Compound	System	Functional	Remark	Result
amorphous SiO2 with 2.1 OSiMe3 and 2.1 OH per nm²	C atom (in C2H4O2; bonded to 2 O and C, and to C of the surface) of reacted acetic acid (turned into C3H7O2 (with CH3 from the slab, on Si)), coverage 0.69 per nm²	HSE06 ΔSCF on r2SCAN+rVV10 geometries	its lab check passed, but had no case like this; one small patch, and a learned potential made the glass; the surface is metastable, as it has a lower form; other products may be lower	core-level C 1s binding energy (from the vacuum level of the adsorbate-free surface, calibrated to one measured line) 292.83 eV
bare Ru(0001) surface	C atom (bonded to O and W, and to 2 Ru of the surface) of intact adsorbed W(CO)6, adsorbate coverage of 0.99 per nm²	RPBE ΔSCF on r2SCAN+rVV10 geometries	its lab check passed, but had no case like this; at best metastable, as a reacted form is lower	core-level C 1s binding energy (from the Fermi level, calibrated to one measured line) 285.34 eV
bare, unpassivated (-111) surface of the monoclinic polymorph of HfO2	C atom (in C9H24HfN3; bonded to 2 H, N and C; one of 3 alike) of the adsorbed product of the step Hf(NEtMe)4 → Hf(NEtMe)3* + NEtMe*, adsorbate coverage of 0.76 per nm²	HSE06 ΔSCF on r2SCAN+rVV10 geometries	its lab check passed, but had no case like this; the product may have lower forms	core-level C 1s binding energy (from the vacuum level of the adsorbate-free surface, calibrated to one measured line) 291.02 eV
a-Al2O3 (7.2 OH/nm²)	C atom (bonded to 3 H and N; one of 4 alike) of intact adsorbed SiH2(NMe2)2, adsorbate coverage of 0.90 per nm²	HSE06 ΔSCF on r2SCAN+rVV10 geometries	its lab check passed, but had no case like this; one small patch, and a learned potential made the glass; the surface is metastable, as it has a lower form	core-level C 1s binding energy (from the vacuum level of the adsorbate-free surface, calibrated to one measured line) 291.16 eV